formula & system & theory & remark & net s spin on the atom (in its PAW sphere) [electrons] & net p spin on the atom (in its PAW sphere) [electrons] \\
\hline
amorphous In-Ga-O with In:Ga = 1:2 & O atom (neighbours Ga at 1.83 Å (which has 4 O), Ga at 1.87 Å (3 O), Ga at 1.92 Å (4 O); 3.03 Å from the defect) at an O vacancy (charge +1; the missing O was bonded to 2 In and 2 Ga; nearest metals Ga at 1.8 Å, In at 2.1 Å, In at 2.2 Å, Ga at 2.5 Å and Ga at 3.8 Å) & LAK on r²SCAN geometries & a learned potential made the glass; this form is never the stable one in HSE06 & 0.005 & 0.076 \\